Within DFT-PBEsol, tetragonal ScSeF in P4/nmm is found to have a wavenumber of the lowest-lying optical phonon at the Brillouin zone centre (negative if imaginary) of 125.6 cm^-1, an orientation-averaged phonon thermal conductivity at 300 K of 4.153 W/(m·K), a κ_lat ⊥ c at 300 K of 4.967 W/(m·K), a c-axis lattice thermal conductivity at 300 K of 2.526 W/(m·K) and an average lattice thermal conductivity of the isotopically pure crystal at 300 K of 4.196 W/(m·K).

Within r2SCAN+D3(BJ)-ATM, tetragonal potassium barium bismuth antimonide K2Ba2BiSb in P-4m2 is found to have a wavenumber of the lowest-lying optical phonon at the Brillouin zone centre (negative if imaginary) of 29.62 cm^-1, an average electronic part of the relative permittivity of 5.787 and an orientationally averaged refractive index in the long-wavelength limit of 2.406.

trigonal Ga4N3P in P3m1 was studied in PET-MAD-S 1.6 (machine-learned potential), where its wavenumber of the lowest-lying optical phonon at the Brillouin zone centre (negative if imaginary) equals 79.57 cm^-1.

Within DFT-PBEsol, orthorhombic lead iridium rhodium nitride Pb2IrRhN2 in Pmmm is found to have a wavenumber of the lowest-lying optical phonon at the Brillouin zone centre (negative if imaginary) of -26.53 cm^-1.

cubic HfRuIrAl intermetallic in F-43m was studied in rev-vdW-DF2, where its wavenumber of the lowest-lying optical phonon at the Brillouin zone centre (negative if imaginary) equals 168.8 cm^-1.

Within DFT-r2SCAN, rhombohedral GeC (germanium carbide) in R-3m (-0.5% biaxial strain in the (0001) plane) is found to have a wavenumber of the lowest-lying optical phonon at the Brillouin zone centre (negative if imaginary) of 139.9 cm^-1, an orientation-averaged phonon thermal conductivity at 300 K of 158.5 W/(m·K), a κ_lat ⊥ c at 300 K of 168.7 W/(m·K), a c-axis lattice thermal conductivity at 300 K of 138.2 W/(m·K) and an average lattice thermal conductivity of the isotopically pure crystal at 300 K of 255.0 W/(m·K).

Within PET-OMAD-S (machine-learned potential), monoclinic Hf6Al3CN2 in C2/m is found to have a wavenumber of the lowest-lying optical phonon at the Brillouin zone centre (negative if imaginary) of 103.1 cm^-1.

Within SG4, BaIr3B2 in P6/mmm is found to have a wavenumber of the lowest-lying optical phonon at the Brillouin zone centre (negative if imaginary) of 94.17 cm^-1.